Computed values

a mean-field microkinetic model on r2SCAN+rVV10//rev-vdW-DF2 (worse than guessing on published processes) gives the Rh(cod)Cp/purge/NH3/purge cycle for thermal ALD of Rh on Rh(211) (doses: 10 Pa for 2 s then 100 Pa for 10 s, with 5 s purges, cod: 1,5-cyclooctadiene) (remark: this model missed its lab check; every site acts as a step edge in the model; the precursor already loosens a ligand as it lands; the model has no sink for the precursor's carbon, so any that stays limits growth; the slab's lower magnetic state isn't used; self-limited growth; the cycles swing, perhaps falsely, and their mean is taken) a net areal density of Rh atoms added per cycle at 400 °C of 0.67 atoms/nm².